DFT results

[WC] NaMgSO4F [No. 15], point defect Mg_S^×, simulation box of 32 atoms: calculated widest gap near the Fermi level = 3.376 eV, calculated gap between filled and empty levels = 0.533 eV
[DFT (r2SCAN)] MgAgP [No. 216], (110) facet, 6.4 Å slab: surface energy = 0.8 J/m²